Relaxed structures from a DFT study of an O vacancy near the interface of SiO2 on the polar faces of 4H-SiC

They can include metastable forms and reference structures, such as a clean host or a free molecule. Learned potentials proposed many of the starting structures, and made any amorphous part.

A reaction's end (C91FH9O62Si120), relaxed in r2SCAN:
283
Lattice="11.0972 0 0 -0.4268 11.089 0 -0.8096 0.6209 25.9901" pbc="T T T"
C 4.045 4.629 0.493
C 4.918 1.631 0.65
C 3.159 7.624 0.615
C 7.949 1.037 0.732
C 0.961 5.298 0.72
C 6.146 6.859 0.688
C 8.267 9.021 0.699
C 10.838 0.111 0.757
C 1.874 2.381 0.755
C 10.002 3.049 0.778
C 7.023 3.888 0.767
C 9.175 6.065 0.808
C 0.174 8.288 0.794
C 5.29 9.815 0.784
C 2.305 10.56 0.752
Si 3.614 2.896 1.233
Si 2.743 5.851 1.161
Si 6.586 2.174 1.343
Si 5.726 5.126 1.282
Si 7.843 7.317 1.346
Si 4.867 8.083 1.325
Si 1.887 8.818 1.336
Si 7.023 10.318 1.266
Si 1.448 0.661 1.375
Si 0.595 3.577 1.378
Si 8.728 4.316 1.383
Si -0.233 6.584 1.427
Si 9.974 9.498 1.372
Si 4.022 11.041 1.362
Si 9.622 1.364 1.491
C 2.748 5.846 3.118
C 6.591 2.155 3.23
C 3.616 2.902 3.159
C 5.724 5.114 3.185
C 7.872 7.321 3.228
C 4.875 8.074 3.21
C 1.903 8.808 3.225
C 7.031 10.314 3.186
C 4.03 11.039 3.239
C 1.465 0.671 3.255
C 9.599 1.391 3.325
C 0.615 3.612 3.257
C 8.732 4.359 3.256
C -0.223 6.575 3.281
C 9.997 9.524 3.253
Si 5.308 3.391 3.838
Si 2.339 4.13 3.817
Si 7.435 5.597 3.849
Si 4.447 6.344 3.818
Si 1.496 7.076 3.846
Si 6.589 8.574 3.832
Si 6.169 0.433 3.857
Si 3.182 1.183 3.854
Si 0.208 1.899 3.917
Si 8.296 2.636 3.886
Si 10.443 4.848 3.886
Si 9.58 7.807 3.882
Si 3.605 9.31 3.861
Si 0.618 10.03 3.876
Si 8.724 10.754 3.894
C 5.318 3.39 5.74
C 2.349 4.134 5.73
C 7.446 5.604 5.74
C 4.459 6.352 5.724
C 1.499 7.083 5.743
C 6.595 8.574 5.732
C 6.174 0.427 5.751
C 3.189 1.182 5.758
C 0.206 1.905 5.791
C 8.301 2.64 5.766
C 10.448 4.858 5.764
C 9.589 7.816 5.764
C 3.613 9.313 5.757
C 0.627 10.038 5.77
C 8.728 10.763 5.775
Si 1.489 0.678 6.404
Si 9.585 1.405 6.386
Si 6.591 2.148 6.379
Si 3.619 2.903 6.387
Si 0.646 3.638 6.378
Si 8.733 4.371 6.37
Si 5.735 5.121 6.36
Si 2.769 5.854 6.38
Si -0.21 6.588 6.369
Si 7.87 7.337 6.361
Si 4.891 8.077 6.37
Si 1.915 8.809 6.388
Si 10.016 9.541 6.395
Si 7.02 10.288 6.395
Si 4.043 11.036 6.391
C 8.742 4.373 8.244
C 5.739 5.128 8.243
C -0.2 6.598 8.244
C 7.874 7.348 8.237
C 1.495 0.685 8.294
C 9.59 1.407 8.257
C 6.593 2.144 8.263
C 3.627 2.901 8.289
C 0.657 3.643 8.255
C 2.773 5.857 8.278
C 4.899 8.081 8.267
C 1.922 8.816 8.28
C 10.024 9.552 8.278
C 7.025 10.297 8.287
C 4.049 11.038 8.291
Si 7.007 3.877 8.843
Si 9.175 6.128 8.829
Si 7.888 0.936 8.921
Si 4.898 1.669 8.949
Si 1.923 2.418 8.929
Si 10.051 3.125 8.851
Si 4.048 4.625 8.922
Si 1.066 5.362 8.908
Si 6.177 6.848 8.89
Si 3.202 7.582 8.918
Si 0.213 8.319 8.899
Si 8.31 9.065 8.902
Si 5.322 9.802 8.928
Si 2.35 10.541 8.925
Si -0.648 11.283 8.91
C 10.069 3.117 10.707
C 7.002 3.874 10.693
C 9.179 6.137 10.676
C 7.898 0.947 10.831
C 1.927 2.432 10.836
C 4.058 4.63 10.832
C 1.07 5.362 10.815
C 6.183 6.852 10.787
C 3.211 7.587 10.825
C 0.217 8.321 10.786
C 8.316 9.072 10.796
C 5.328 9.806 10.843
C 2.356 10.548 10.825
C -0.643 11.296 10.798
C 4.904 1.672 10.886
Si 8.751 4.369 11.128
Si 1.493 0.7 11.422
Si 5.793 5.116 11.404
Si -0.237 6.586 11.388
Si 7.903 7.324 11.383
Si 1.918 8.82 11.427
Si 10.038 9.568 11.395
Si 7.045 10.306 11.444
Si 9.613 1.452 11.463
Si 6.635 2.197 11.469
Si 3.62 2.923 11.512
Si 0.616 3.644 11.46
Si 2.78 5.862 11.457
Si 4.918 8.077 11.471
Si 4.052 11.025 11.507
C 8.753 4.333 12.848
C 1.508 0.702 13.281
C 5.842 5.112 13.289
C -0.256 6.568 13.275
C 7.925 7.308 13.266
C 1.907 8.821 13.305
C 10.047 9.579 13.265
C 7.047 10.306 13.347
C 9.619 1.475 13.403
C 6.652 2.215 13.394
C 0.578 3.652 13.409
C 2.799 5.88 13.363
C 4.937 8.072 13.417
C 3.605 2.948 13.482
C 4.057 11.007 13.494
Si 7.683 5.48 13.808
Si 9.622 7.834 13.836
Si 6.216 0.472 13.942
Si 10.211 4.847 13.85
Si 4.567 6.313 13.934
Si 1.437 7.094 13.894
Si 0.644 10.068 13.893
Si 8.776 10.801 13.933
Si 3.174 1.185 14.004
Si 0.235 1.897 13.993
Si 8.415 2.91 14.03
Si 5.378 3.444 13.974
Si 2.252 4.216 14.039
Si 6.684 8.54 13.958
Si 3.577 9.218 14.063
C 8.792 4.618 15.156
H 1.268 7.164 15.34
O 9.565 7.946 15.471
O 0.692 10.227 15.542
O 2.947 1.071 15.638
H 7.318 1.308 15.629
F 8.329 2.09 15.618
O 5.542 3.642 15.62
O 4.759 6.167 15.573
O 6.997 8.567 15.594
O 8.762 10.501 15.57
O 6.442 0.699 15.69
O 0.399 1.665 15.663
O 1.966 4.488 15.653
O 3.353 8.926 15.682
Si 8.504 8.986 16.128
Si 1.507 0.571 16.238
H 8.804 4.729 16.238
Si 5.148 4.919 16.541
H 10.045 1.538 17.04
Si 2.354 5.112 17.099
O 2.395 6.728 17.118
Si 3.054 8.214 17.128
Si 6.353 0.791 17.416
O 3.833 4.538 17.406
O 6.189 5.296 17.712
O 8.726 8.873 17.701
O 4.927 1.482 17.773
O 4.499 8.101 17.839
O 6.003 10.319 17.843
O 1.174 11.501 17.842
O 9.654 1.302 17.891
O 2.068 9.1 18.056
O 1.448 4.54 18.314
Si 8.251 1.947 18.355
O 8.4 3.587 18.454
O 8.84 6.327 18.607
Si 5.542 8.991 18.671
Si 8.366 7.858 18.906
Si 1.436 10.304 18.935
O 6.759 8.014 19.077
Si 4.498 2.203 19.178
O 2.929 2.536 19.235
Si 5.782 5.048 19.302
Si 8.556 4.92 19.395
O 5.376 3.496 19.483
Si 1.823 3.638 19.621
O 0.018 9.978 19.624
O 7.968 1.329 19.831
H 4.745 5.953 19.785
O 4.831 9.527 20.005
O 0.489 2.885 20.144
O 7.15 5.195 20.157
O 9.102 8.398 20.23
O 2.462 10.626 20.174
O 4.91 1.129 20.304
O 9.708 4.68 20.495
Si 4.009 10.726 20.689
Si 10.053 9.584 20.777
O 2.376 4.569 20.857
Si -0.579 3.481 21.222
Si 8.594 1.042 21.284
O 9.133 10.829 21.253
O 9.504 2.326 21.689
O 1.026 6.638 21.735
O -0.236 8.982 22.047
Si 1.587 5.17 22.15
O 4.463 10.631 22.241
O 7.312 0.854 22.267
O 0.317 4.159 22.418
Si 0.194 7.599 22.741
Si 5.569 11.468 23.099
O 9.959 6.772 23.193
O 2.467 5.405 23.493
O 5.182 1.529 23.85
O 1.158 7.888 24.016
O 8.807 4.457 24.097
O 4.14 3.691 24.233
O 9.753 2.037 24.312
O 5.025 5.999 24.282
O 3.932 8.21 24.26
O 6.676 8.222 24.273
O 2.354 10.118 24.322
O 8.674 10.388 24.325
O 6.105 10.604 24.34
O -0.025 11.234 24.328
O 2.592 1.596 24.371
Si 9.577 5.868 24.469
Si 3.645 5.155 24.591
Si 4.054 2.198 24.762
Si 5.303 7.511 24.809
Si 2.431 8.564 24.755
Si 7.3 9.653 24.84
Si 1.475 11.323 24.901
Si 9.61 11.629 24.884
Si 8.781 3.12 25.044
O 7.433 2.132 25.321
O -0.104 5.655 25.279
O 8.548 6.768 25.35
H 0.984 3.014 25.65
H 6.244 4.494 25.662
H -0.654 8.864 25.689
H 4.445 10.448 25.682

A reaction's end (C91FH9O62Si120), relaxed in r2SCAN:
283
Lattice="11.0972 0 0 -0.4268 11.089 0 -0.8096 0.6209 25.9901" pbc="T T T"
C 4.072 4.645 0.51
C 4.942 1.644 0.625
C 3.175 7.633 0.62
C 10.858 0.12 0.748
C 7.967 1.052 0.723
C 1.893 2.39 0.746
C 0.976 5.312 0.721
C 6.163 6.873 0.694
C 8.279 9.04 0.683
C 2.323 10.568 0.745
C 10.019 3.061 0.772
C 7.039 3.898 0.771
C 9.184 6.075 0.81
C 0.186 8.296 0.792
C 5.312 9.823 0.765
Si 3.634 2.905 1.223
Si 2.759 5.861 1.165
Si 6.601 2.183 1.336
Si 5.747 5.139 1.293
Si 7.858 7.333 1.342
Si 4.882 8.093 1.323
Si 1.898 8.825 1.332
Si 7.038 10.33 1.259
Si 4.04 11.051 1.344
Si 1.465 0.668 1.367
Si 0.611 3.586 1.372
Si 8.742 4.324 1.385
Si -0.222 6.593 1.428
Si 9.987 9.508 1.362
Si 9.639 1.372 1.481
C 2.753 5.846 3.119
C 1.471 0.671 3.248
C 6.596 2.153 3.224
C 3.623 2.9 3.152
C 5.733 5.115 3.191
C 7.878 7.324 3.225
C 4.88 8.075 3.207
C 1.906 8.808 3.221
C 10.001 9.524 3.246
C 7.036 10.315 3.18
C 4.038 11.039 3.226
C 9.604 1.39 3.317
C 0.622 3.611 3.251
C 8.738 4.358 3.256
C -0.221 6.575 3.281
Si 3.187 1.179 3.846
Si 5.312 3.388 3.834
Si 2.343 4.126 3.812
Si 7.441 5.597 3.848
Si 4.45 6.343 3.816
Si 1.498 7.074 3.843
Si 6.593 8.574 3.828
Si 6.173 0.43 3.85
Si 0.212 1.897 3.91
Si 8.3 2.633 3.881
Si 10.447 4.845 3.884
Si 9.583 7.807 3.88
Si 3.608 9.309 3.854
Si 0.62 10.028 3.869
Si 8.728 10.753 3.887
C 6.169 0.414 5.744
C 5.312 3.377 5.736
C 2.343 4.122 5.726
C 7.442 5.593 5.74
C 4.453 6.34 5.721
C 1.492 7.07 5.74
C 6.589 8.563 5.729
C 3.183 1.169 5.75
C 0.2 1.894 5.786
C 8.296 2.628 5.762
C 10.443 4.846 5.763
C 9.584 7.805 5.763
C 3.606 9.301 5.75
C 0.62 10.027 5.765
C 8.723 10.752 5.77
Si 1.48 0.665 6.397
Si 9.578 1.392 6.381
Si 6.585 2.133 6.372
Si 3.612 2.888 6.38
Si 0.639 3.625 6.376
Si 8.727 4.357 6.368
Si 5.729 5.107 6.356
Si 2.761 5.84 6.376
Si -0.218 6.575 6.367
Si 7.864 7.324 6.358
Si 4.883 8.064 6.365
Si 1.906 8.795 6.383
Si 10.009 9.528 6.393
Si 7.014 10.275 6.389
Si 4.036 11.022 6.383
C 8.727 4.35 8.246
C 5.723 5.104 8.24
C -0.216 6.575 8.244
C 7.858 7.326 8.235
C 1.475 0.663 8.287
C 9.573 1.385 8.254
C 6.578 2.12 8.256
C 3.61 2.878 8.281
C 0.64 3.621 8.255
C 2.755 5.834 8.276
C 4.882 8.057 8.261
C 1.903 8.79 8.275
C 10.008 9.529 8.278
C 7.011 10.274 8.282
C 4.031 11.014 8.281
Si 6.988 3.85 8.837
Si 9.158 6.106 8.827
Si 7.871 0.911 8.915
Si 4.879 1.644 8.937
Si 1.905 2.393 8.923
Si 10.035 3.099 8.851
Si 4.029 4.601 8.916
Si 1.048 5.339 8.911
Si 6.16 6.823 8.887
Si 3.184 7.557 8.914
Si 0.194 8.294 8.901
Si 8.292 9.039 8.902
Si 5.305 9.776 8.918
Si 2.327 10.515 8.913
Si -0.669 11.259 8.908
C 10.044 3.083 10.713
C 6.977 3.835 10.689
C 9.154 6.107 10.676
C 7.872 0.911 10.827
C 1.899 2.397 10.83
C 4.03 4.597 10.825
C 1.043 5.331 10.823
C 6.159 6.816 10.785
C 3.185 7.553 10.822
C 0.187 8.284 10.793
C 8.288 9.034 10.799
C 5.304 9.77 10.823
C 2.32 10.511 10.801
C -0.677 11.262 10.8
C 4.874 1.637 10.867
Si 8.724 4.342 11.108
Si 1.463 0.661 11.411
Si 5.763 5.078 11.394
Si -0.267 6.55 11.402
Si 7.874 7.287 11.392
Si 1.891 8.786 11.423
Si 10.005 9.53 11.403
Si 7.012 10.268 11.446
Si 9.58 1.414 11.461
Si 6.599 2.15 11.457
Si 3.592 2.886 11.5
Si 0.595 3.609 11.464
Si 2.755 5.829 11.461
Si 4.893 8.046 11.463
Si 4.015 10.982 11.478
C 8.727 4.322 12.831
C 1.463 0.657 13.266
C 5.803 5.06 13.276
C -0.3 6.519 13.303
C 7.889 7.256 13.288
C 1.872 8.777 13.301
C 10.004 9.541 13.275
C 7.008 10.264 13.337
C 9.574 1.437 13.442
C 6.61 2.157 13.394
C 0.553 3.609 13.421
C 2.77 5.837 13.373
C 4.908 8.034 13.405
C 4.01 10.956 13.399
C 3.571 2.898 13.46
Si 7.625 5.424 13.806
Si 8.348 2.866 13.898
Si 10.181 4.778 13.861
Si 4.543 6.279 13.927
Si 1.406 7.054 13.9
Si 9.581 7.799 13.863
Si 0.607 10.024 13.888
Si 8.717 10.763 13.945
Si 6.153 0.408 13.976
Si 3.152 1.121 13.952
Si 0.215 1.856 14.014
Si 5.333 3.389 13.966
Si 6.647 8.508 13.964
Si 3.55 9.191 14.043
Si 2.236 4.168 14.055
C 8.701 4.406 15.154
H 1.232 7.134 15.343
O 9.511 7.925 15.499
O 0.666 10.176 15.539
O 6.021 0.414 15.595
O 2.959 0.979 15.581
O 5.476 3.588 15.604
O 4.784 6.146 15.559
O 6.957 8.538 15.6
O 8.715 10.491 15.574
O 0.441 1.638 15.663
O 2 4.419 15.685
O 3.351 8.894 15.672
Si 8.45 8.986 16.14
Si 1.526 0.518 16.201
H 8.687 4.441 16.239
Si 5.184 4.894 16.519
F 8.802 1.953 16.972
Si 2.389 5.095 17.115
O 2.348 6.707 17.072
Si 3.046 8.172 17.111
Si 5.963 0.601 17.19
O 3.888 4.587 17.437
H 6.94 1.548 17.625
O 6.328 5.217 17.611
O 4.565 1.26 17.739
O 8.681 8.959 17.715
O 5.846 10.229 17.832
O 1.217 11.482 17.82
O 4.458 7.971 17.864
O 2.087 9.084 18.05
H 0.251 1.459 18.321
O 1.529 4.56 18.381
Si 9.177 2.217 18.486
O 9.201 3.84 18.552
Si 5.477 8.906 18.683
O -0.593 1.394 18.773
O 8.989 6.522 18.769
Si 1.478 10.284 18.94
Si 8.354 8.001 18.97
Si 4.503 2.115 19.126
O 6.74 7.977 19.074
O 5.545 3.321 19.23
Si 5.974 4.875 19.195
O 3.002 2.625 19.428
Si 8.858 5.094 19.525
O 0.063 9.964 19.638
O 8.205 1.612 19.66
Si 1.934 3.78 19.759
H 4.952 5.746 19.764
O 4.786 9.413 20.044
O 7.337 4.998 20.055
O 5.007 1.067 20.244
O 2.496 10.642 20.169
O 0.589 3.112 20.344
O 8.972 8.663 20.292
Si 4.054 10.697 20.678
O 9.858 4.992 20.784
Si 10.055 9.745 20.804
O 2.481 4.764 20.95
Si 8.658 1.258 21.193
O 9.234 11.066 21.252
Si -0.49 3.691 21.409
O 9.511 2.551 21.716
O 1.042 6.772 21.783
O 7.325 0.994 22.107
O -0.287 9.086 22.082
Si 1.667 5.343 22.239
O 4.528 10.668 22.228
O 0.445 4.298 22.611
Si 0.159 7.706 22.77
Si 5.636 11.567 23.022
O 9.942 6.847 23.213
O 2.55 5.629 23.56
O 5.229 1.617 23.785
O 8.848 4.474 24.085
O 1.105 7.988 24.061
O 4.065 3.726 24.198
O 2.632 1.592 24.349
O 9.772 2.044 24.304
O 5.111 5.996 24.322
O 3.931 8.175 24.264
O 6.666 8.284 24.265
O 2.417 10.133 24.333
O 8.731 10.381 24.32
O 6.206 10.715 24.26
O 0.014 11.252 24.318
Si 9.587 5.901 24.468
Si 3.696 5.207 24.625
Si 4.081 2.226 24.724
Si 5.327 7.528 24.817
Si 2.441 8.575 24.763
Si 7.322 9.701 24.816
Si 1.513 11.33 24.893
Si 9.646 11.637 24.872
Si 8.806 3.136 25.034
O 7.45 2.16 25.314
O -0.095 5.695 25.279
O 8.526 6.764 25.35
H 1.002 3.022 25.641
H 6.263 4.511 25.667
H -0.642 8.867 25.688
H 4.471 10.453 25.662

A reaction's end (C91FH9O62Si120), relaxed in r2SCAN:
283
Lattice="11.0972 0 0 -0.4268 11.089 0 -0.8096 0.6209 25.9901" pbc="T T T"
C 4.08 4.645 0.505
C 4.958 1.641 0.617
C 3.183 7.633 0.621
C 7.978 1.053 0.723
C 1.902 2.39 0.745
C 0.984 5.314 0.724
C 6.171 6.873 0.693
C 8.285 9.044 0.677
C 2.336 10.569 0.743
C 10.869 0.119 0.752
C 10.028 3.062 0.778
C 7.048 3.9 0.772
C 9.192 6.078 0.811
C 0.194 8.296 0.793
C 5.323 9.822 0.759
Si 3.645 2.903 1.215
Si 2.767 5.86 1.165
Si 6.612 2.183 1.336
Si 5.754 5.139 1.29
Si 7.865 7.336 1.339
Si 4.891 8.093 1.321
Si 1.907 8.826 1.331
Si 7.048 10.332 1.257
Si 4.053 11.051 1.339
Si 1.476 0.668 1.366
Si 0.621 3.587 1.372
Si 8.75 4.326 1.385
Si -0.215 6.594 1.43
Si 9.994 9.508 1.361
Si 9.65 1.372 1.482
C 3.63 2.898 3.148
C 2.758 5.845 3.119
C 1.478 0.67 3.248
C 6.603 2.153 3.224
C 5.737 5.115 3.189
C 7.882 7.325 3.224
C 4.886 8.076 3.206
C 1.912 8.808 3.221
C 10.006 9.523 3.246
C 7.042 10.315 3.18
C 4.045 11.038 3.224
C 9.61 1.39 3.319
C 0.628 3.611 3.252
C 8.743 4.358 3.257
C -0.216 6.575 3.283
Si 6.178 0.43 3.849
Si 3.193 1.179 3.843
Si 5.317 3.388 3.832
Si 2.349 4.125 3.811
Si 7.446 5.598 3.847
Si 4.455 6.343 3.815
Si 1.503 7.073 3.843
Si 6.598 8.574 3.828
Si 0.218 1.896 3.91
Si 8.306 2.633 3.881
Si 10.453 4.845 3.884
Si 9.587 7.807 3.88
Si 3.613 9.309 3.853
Si 0.625 10.027 3.868
Si 8.733 10.752 3.887
C 6.171 0.413 5.744
C 3.186 1.168 5.75
C 5.314 3.376 5.736
C 2.345 4.12 5.726
C 7.443 5.593 5.74
C 4.455 6.339 5.721
C 1.494 7.069 5.741
C 6.591 8.562 5.729
C 0.202 1.893 5.786
C 8.298 2.627 5.763
C 10.444 4.845 5.764
C 9.585 7.803 5.764
C 3.608 9.3 5.75
C 0.622 10.025 5.766
C 8.725 10.751 5.77
Si 1.482 0.663 6.395
Si 9.579 1.391 6.38
Si 6.586 2.133 6.371
Si 3.614 2.887 6.379
Si 0.64 3.623 6.376
Si 8.728 4.356 6.368
Si 5.73 5.106 6.356
Si 2.762 5.838 6.376
Si -0.217 6.574 6.367
Si 7.864 7.323 6.359
Si 4.884 8.062 6.365
Si 1.907 8.793 6.382
Si 10.01 9.527 6.393
Si 7.015 10.273 6.389
Si 4.038 11.021 6.382
C 8.725 4.349 8.247
C 5.721 5.103 8.242
C -0.219 6.573 8.246
C 7.856 7.324 8.237
C 1.474 0.661 8.286
C 9.571 1.383 8.254
C 6.576 2.118 8.256
C 3.608 2.876 8.281
C 0.639 3.62 8.256
C 2.753 5.832 8.277
C 4.881 8.054 8.262
C 1.902 8.787 8.275
C 10.005 9.526 8.279
C 7.009 10.271 8.283
C 4.03 11.011 8.281
Si 6.986 3.849 8.838
Si 9.155 6.105 8.829
Si 7.868 0.908 8.914
Si 4.877 1.642 8.936
Si 1.903 2.391 8.921
Si 10.033 3.098 8.85
Si 4.027 4.599 8.917
Si 1.046 5.337 8.912
Si 6.157 6.821 8.89
Si 3.182 7.554 8.915
Si 0.191 8.291 8.901
Si 8.289 9.037 8.904
Si 5.303 9.773 8.919
Si 2.326 10.512 8.91
Si -0.671 11.256 8.905
C 10.038 3.082 10.713
C 6.971 3.834 10.691
C 9.148 6.106 10.68
C 7.866 0.908 10.828
C 1.893 2.394 10.828
C 4.024 4.594 10.827
C 1.037 5.329 10.826
C 6.153 6.814 10.791
C 3.181 7.549 10.825
C 0.181 8.281 10.794
C 8.281 9.031 10.802
C 5.299 9.765 10.825
C 2.315 10.507 10.799
C -0.683 11.258 10.798
C 4.868 1.634 10.867
Si 8.718 4.34 11.11
Si 1.458 0.657 11.404
Si 5.756 5.076 11.398
Si -0.274 6.547 11.407
Si 7.867 7.285 11.399
Si 1.886 8.781 11.42
Si 9.997 9.527 11.401
Si 7.005 10.266 11.448
Si 9.575 1.411 11.457
Si 6.592 2.147 11.455
Si 3.585 2.884 11.499
Si 0.589 3.605 11.461
Si 2.749 5.825 11.465
Si 4.887 8.042 11.471
Si 4.01 10.976 11.475
C 8.718 4.321 12.835
C 1.457 0.649 13.257
C 5.794 5.057 13.281
C -0.31 6.517 13.312
C 7.878 7.255 13.3
C 1.862 8.771 13.295
C 9.992 9.538 13.273
C 6.997 10.265 13.344
C 9.569 1.435 13.44
C 6.601 2.155 13.392
C 0.544 3.603 13.418
C 2.76 5.832 13.379
C 4.897 8.03 13.42
C 4.003 10.949 13.393
C 3.56 2.895 13.462
Si 7.614 5.419 13.812
Si 3.146 1.115 13.939
Si 8.338 2.861 13.895
Si 10.173 4.773 13.864
Si 4.531 6.272 13.94
Si 1.397 7.051 13.905
Si 9.571 7.799 13.873
Si 0.597 10.015 13.877
Si 8.709 10.764 13.941
Si 6.138 0.41 13.972
Si 0.215 1.846 14
Si 5.323 3.386 13.967
Si 6.637 8.509 13.977
Si 2.22 4.165 14.062
Si 3.533 9.186 14.051
C 8.692 4.394 15.16
H 1.226 7.138 15.348
O 9.499 7.942 15.509
O 0.655 10.154 15.524
O 5.985 0.447 15.596
O 2.968 0.95 15.565
O 5.463 3.577 15.604
O 4.76 6.124 15.57
O 6.949 8.561 15.614
O 8.708 10.514 15.575
O 0.462 1.611 15.652
O 1.946 4.415 15.688
O 3.306 8.901 15.681
Si 1.55 0.474 16.205
H 8.67 4.434 16.246
Si 8.445 9.009 16.151
Si 5.143 4.867 16.534
H 8.853 1.992 16.997
Si 2.342 5.072 17.131
O 2.353 6.686 17.075
Si 3.016 8.165 17.124
Si 5.84 0.647 17.172
H -0.002 2.086 17.317
O 3.834 4.528 17.424
F 6.889 1.733 17.61
O 6.256 5.203 17.649
O 4.49 1.349 17.731
O 8.676 9.013 17.726
O 4.46 8.013 17.827
O 1.276 11.414 17.794
O 5.779 10.326 17.862
O 2.057 9.021 18.11
O -0.234 2.074 18.257
Si 9.274 2.363 18.34
O 1.471 4.567 18.398
O 8.992 3.962 18.538
Si 5.433 8.964 18.678
O 8.937 6.615 18.854
Si 1.452 10.273 18.948
Si 8.322 8.099 19.009
O 6.711 8.072 19.072
Si 4.402 2.156 19.155
Si 5.867 4.931 19.24
O 2.875 2.578 19.442
O 5.398 3.392 19.359
O 8.591 1.559 19.607
Si 8.738 5.172 19.57
O 0.008 10.018 19.62
H 4.84 5.845 19.733
Si 1.807 3.736 19.767
O 4.719 9.422 20.037
O 7.215 5.112 20.114
O 4.944 1.069 20.216
O 2.44 10.629 20.205
O 8.9 8.804 20.329
O 0.467 3.123 20.422
Si 4.003 10.706 20.685
O 9.754 5.032 20.817
Si 10.067 9.795 20.843
O 2.409 4.71 20.952
Si 8.74 1.288 21.201
O 9.36 11.144 21.386
Si -0.586 3.757 21.474
O 9.414 2.633 21.825
O 1.055 6.776 21.78
O 7.33 0.975 21.996
O -0.254 9.079 22.069
Si 1.646 5.334 22.243
O 4.523 10.686 22.219
O 0.377 4.362 22.655
Si 0.174 7.704 22.771
Si 5.665 11.58 22.972
O 9.948 6.863 23.219
O 2.554 5.61 23.552
O 5.269 1.632 23.756
O 8.852 4.484 24.096
O 1.116 7.98 24.065
O 4.089 3.726 24.198
O 6.249 10.732 24.209
O 2.667 1.583 24.338
O 9.791 2.049 24.324
O 5.118 5.998 24.319
O 3.938 8.174 24.263
O 6.67 8.291 24.266
O 2.426 10.129 24.332
O 8.759 10.374 24.329
O 0.033 11.263 24.319
Si 9.597 5.909 24.47
Si 3.704 5.205 24.617
Si 4.116 2.222 24.708
Si 5.335 7.529 24.815
Si 2.45 8.572 24.764
Si 7.336 9.709 24.805
Si 1.532 11.332 24.89
Si 9.664 11.638 24.876
Si 8.816 3.141 25.039
O 7.459 2.165 25.315
O -0.087 5.699 25.284
O 8.536 6.774 25.352
H 1.007 3.021 25.639
H 6.271 4.512 25.667
H -0.636 8.865 25.689
H 4.485 10.453 25.655
